DFT results

Q: What does PET-OMAD-S (machine-learned potential) give for B1 zinc oxide ((110)-plane biaxial strain: +1.5%)?
A: The strain energy is 3.907 meV atom⁻¹ and the half-trace of the in-plane stress tensor (compression negative) is 4.312 GPa.

Task: estimate the DFT-r2SCAN result for SnGe7 (I-42m).
Answer: E_f 0.02 eV per atom

Task: estimate the DFT-r2SCAN result for tetragonal In2AgAsS2 (#119) (remark: doubtful: the gap is so narrow that the bands may be inverted).
Answer: effective mass of electrons 0.05 m₀

Task: estimate the DFT-r2SCAN result for BaCaSiS4 (P21/m).
Answer: average high-frequency dielectric constant 4.489 and directionally averaged long-wavelength refractive index 2.119

Q: What does r2SCAN+D3(BJ)-ATM give for YGe2TaO8 (I-4)?
A: The harmonic average of the effective mass of holes over crystal directions is 1.574 m₀.

Q: What does LAK give for trigonal ordered Sn0.25Ge1.75C (#156) (under uniaxial strain of +0.5% in the [11-20] direction)?
A: The density of states within about 0.4 eV of the Fermi energy is 0.126 states/eV per atom.

Q: What does DFT (LDA) give for cubic Y-Sc-Pd compound YScPd2 (#225) (lattice fixed to that of YScCu2)?
A: The density of states within about 0.2 eV of the Fermi energy is 0.654 states/eV per atom and the average vF is 6.066 10⁵ m/s.

Q: What does DFT (LDA) give for KLi2F3 (Immm) (remark: without LO-TO splitting)?
A: The highest-frequency Γ mode without LO–TO splitting is 519 cm^-1.